Calculated properties

## FeTiO3 (#2)
r²SCAN+U results
bulk modulus B: 185 GPa
lab value: FeTiO3 (ilmenite, R-3): bulk modulus 177 GPa (K' fixed at 4, high-pressure X-ray diffraction)

## Zn2Pt2SnO8 (Pnnm)
r²SCAN results
bulk modulus B: 123 GPa

## SrCaYInTe4 (P2/m)
r²SCAN results
bulk modulus B: 36 GPa

## MgMnO2 (#166)
r²SCAN+U results
bulk modulus B: 163 GPa